r2SCAN+D3(BJ)-ATM run on Mg3RhAg2 (P-3m1), (10-10) surface plane, 11.8 Å thin film finished: E_vac − EF = 3.7 eV